First-principles data

With rSCAN, we obtain for Ca3PN3 (space group P4/mmm) (remark: doubtful: it includes the strain energy of another functional's geometry) a ΔE_f of -0.9 eV per atom.

Calculations on Mg2CoZnCu2 (space group #12) with r2SCAN+rVV10 yield a ΔE_f of 0.0 eV per atom.